Ga on Al's site in α-Al2O3 [R-3c] (charge +1, spin 1/2, about C1 symmetry, nucleus: Al with 6 O at 1.85 to 1.97 Å, 3.33 Å from the atom with the most spin) was studied in HSE06 (remark: the isotropic part lacks core polarization), where its smallest-magnitude principal value of the ²⁷Al hyperfine tensor equals -7.71 MHz, its intermediate-magnitude principal component of A(²⁷Al) equals -9.47 MHz and its largest-magnitude principal component of A(²⁷Al) equals -9.84 MHz.